Calculated properties

Calculations on interstitial O near the interface of amorphous HfO2 on amorphous InGaZnO4 (1.6 Å into the amorphous InGaZnO4 from interface 1, bonded to 1 In + 1 O + 1 Zn at charge 0, bonded to 1 Hf + 1 In + 1 Zn at charge -2) with HSE06 (remark: one site in one model; a metastable level; the glass itself may hold the carrier; this method missed its lab check; includes rebonding) yield a configuration coordinate displacement ΔQ for the 0/-1 transition of 10.1 amu^½ Å. With HSE06, we obtain for a Si vacancy near the HfO$_{2}$/Si(001) interface (0.3 Å into the Si from interface 2, the lower (001) face of Si against HfO2, at a site bonded to 2 O + 2 Si) (remark: one site in one model; one charge is only metastable; the defect moves or rebonds away from this site; includes a wider rearrangement of the stack; this method missed its lab check; includes rebonding) a configuration coordinate displacement ΔQ for the +2/+1 transition of 14.2 amu^½ Å. Calculations on C on O's site next to interstitial H in HfZrO4 [Pc] (on the O site with 1 Hf + 2 Zr neighbours at a mean 2.11 Å, net spin 0 μB at charge +1 and 1 μB at charge 0) with HISS (remark: one charge is never the lowest (negative U)) yield a configuration coordinate displacement ΔQ for the +1/0 transition of 4.66 amu^½ Å and a largest atom displacement on changing charge state, +1/0 of 0.70 angstrom. With HISS, we obtain for a phosphorus–phosphorus defect pair (P$_{Si}$–P$_{Si}$) in β-Si$_{3}$N$_{4}$ (total magnetic moment 1 μB for q = -1 and 0 μB for q = -2) (remark: it has rearranged away from the named sites; one charge is never the lowest (negative U)) a configuration coordinate displacement ΔQ for the -1/-2 transition of 2.16 amu^½ Å and a largest atom displacement on changing charge state, -1/-2 of 0.26 angstrom. With HISS, we obtain for a vacancy–nitrogen defect pair (v$_{Si}$–N$_{C}$) in 4H-SiC (at the h site of C and the k site of Si, spin moment 2 μB in charge state -1 and 1 μB in charge state -2) a configuration coordinate displacement ΔQ for the -1/-2 transition of 0.78 amu^½ Å and a largest atom displacement on changing charge state, -1/-2 of 0.07 angstrom. Calculations on a vacancy–gallium defect pair (v$_{Ge}$–Ga$_{Si}$) in zinc-blende SiGe (ordered compound, not a random alloy, M$_{tot}$(q = 0) = 1 μB, M$_{tot}$(q = -1) = 2 μB) with HSE06 (remark: the same atoms are lower as another defect; the spin is unsure) yield a configuration coordinate displacement ΔQ for the 0/-1 transition of 4.30 amu^½ Å and a largest atom displacement on changing charge state, 0/-1 of 0.25 angstrom. With HISS, we obtain for magnesium at the copper position in cuprite Cu$_{2}$O (total magnetic moment 1 μB for q = 0 and 0 μB for q = -1, metastable configuration at q = 0) a configuration coordinate displacement ΔQ for the 0/-1 transition of 3.18 amu^½ Å and a largest atom displacement on changing charge state, 0/-1 of 0.25 angstrom. With HSE06, we obtain for interstitial H near the interface of amorphous Al2O3 on ZnO(11-20) (distance to interface 1 = 1.8 Å, in a-Al$_{2}$O$_{3}$, CN(O) = 1 at q = +1, CN(Al) = 1 at q = -1) (remark: one site in one model; one charge is only metastable; not converged with the cell's size; this method missed its lab check; includes rebonding) a configuration coordinate displacement ΔQ for the +1/-1 transition of 11.6 amu^½ Å. Calculations on a vacancy–silicon defect pair (v$_{As}$–Si$_{As}$) in GaAs (total magnetic moment 1 μB for q = +1 and 0 μB for q = 0) with HISS (remark: one charge is never the lowest (negative U)) yield a configuration coordinate displacement ΔQ for the +1/0 transition of 9.16 amu^½ Å and a largest atom displacement on changing charge state, +1/0 of 0.82 angstrom. Calculations on Au on Mg's site in MgO [Fm-3m] (net spin 1 μB at charge +2 and 2 μB at charge +1) with HSE06 (remark: the spin is unsure) yield a configuration coordinate displacement ΔQ for the +2/+1 transition of 1.53 amu^½ Å and a largest atom displacement on changing charge state, +2/+1 of 0.15 angstrom. With HSE06, we obtain for Ga_As near the Al$_{2}$O$_{3}$/As-terminated GaAs(001) interface (1.5 Å into the GaAs from interface 2, the lower As-terminated (001) face of GaAs against Al2O3, at a site bonded to 1 Al + 1 As + 2 Ga) (remark: one site in one model; includes a wider rearrangement of the stack; not converged with the cell's size; this method missed its lab check; includes rebonding) a configuration coordinate displacement ΔQ for the +2/0 transition of 24.0 amu^½ Å. Calculations on iron at the aluminum position in AlN (total magnetic moment 4 μB for q = +1 and 5 μB for q = 0) with HISS yield a configuration coordinate displacement ΔQ for the +1/0 transition of 0.93 amu^½ Å and a largest atom displacement on changing charge state, +1/0 of 0.07 angstrom.